Si(110) surface with each topmost Si atom bonded to one H atom, etch step (*Si)(*SiH)2Si(NH2) + HF(g) → (*Si)(*SiH)SiF(NH2) + *SiH2 (HF breaking the Si-Si chain bond), cell area 1.25 nm² / HSE06-D3(BJ)//r2SCAN+rVV10 with a ωB97M-V cluster correction (remark: not checked against measurements) / adsorption energy before reaction (negative if bound) -0.47 eV / reaction energy (from the separated reactants to the product) -0.19 eV
hydroxylated In₂O₃ (bixbyite) (111), 3.4 bridging OH/nm^2, reaction O-GaEt2* + H2O → O-GaEt(OH)* + C2H6 (co-reactant's ligand exchange; following O-H* + GaEt3 → O-GaEt2* + C2H6; the grafted Ga is bonded to one O and one OH of the surface), 1.78 nm² supercell / HSE06-D3(BJ)//r2SCAN+rVV10 (remark: not checked against measurements) / adsorption energy before reaction (negative if bound) -1.04 eV / reaction energy (from the separated reactants to the separated products) -0.70 eV / reaction energy (from the separated reactants to the separated products, at the best site found) -1.10 eV / reaction energy (from the separated reactants to the adsorbed products, before desorption) -1.03 eV / desorption energy of the gaseous product 0.34 eV
Ge(111) surface with each topmost Ge atom bonded to one Br atom, etch step Br2(g) → Br (on a further Br) + Br (on the site's neighbour Br and a further Br), with none of the surface's bonds parted (the first reaction of Br2 near the Ge-Ge back bond of (*Ge)3GeBr), cell area 1.25 nm² / RPBE//r2SCAN+rVV10 (remark: not checked against measurements) / adsorption energy before reaction (negative if bound) 0.05 eV / reaction energy (from the separated reactants to the product) 2.06 eV
α-cristobalite SiO₂(101) surface with 4.9 single silanol groups/nm², reaction Y-O-H* + ZnEt2 → Y-O-ZnEt* + C2H6 (next cycle's ligand exchange; following O-H* + YCp3 → O-Y(C5H5)2* + CpH and then O-Y(C5H5)2* + H2O → O-Y(C5H5)(OH)* + CpH and then O-Y(C5H5)(OH)* + H2O → O-Y(OH)2* + CpH; the grafted Y is bonded to three O and one OH of the surface), cell area 1.63 nm² / HSE06-D3(BJ)//r2SCAN+rVV10 (remark: not checked against measurements; a surface group had already gained or lost an atom, unlike in the equation; the reference surface relaxed to a lower form; the starting fragment isn't quite the equation's) / adsorption energy before reaction (negative if bound) -1.00 eV / reaction energy (from the separated reactants to the separated products) -1.06 eV / reaction energy (from the separated reactants to the adsorbed products, before desorption) -1.35 eV / desorption energy of the gaseous product 0.29 eV
Al₂O₃ (amorphous, clean surface), etch step ClF3(g) → ClF2 (on 1 Al and 1 O) + F (on 1 Al) (ClF3 breaking its Cl-F bond), cell area 1.11 nm² / rev-vdW-DF2//r2SCAN+rVV10 (remark: not checked against measurements; one patch of a glass that a learned potential made) / adsorption energy before reaction (negative if bound) -1.03 eV
β-Si3N4(0001) with 6.0 NH2 and 6.0 NH per nm², etch step (*N)2(*NH)Hf(NH2) + HF(g) → (*N)2(*NH)HfF + NH3(g) (HF replacing NH2; Hf in place of the reacting Si atom; the site also has a dative bond to *NH), 1.50 nm² cell / RPBE//r2SCAN+rVV10 (remark: not checked against measurements; a proton is already shared or passed in the adsorbed state) / adsorption energy before reaction (negative if bound) -0.65 eV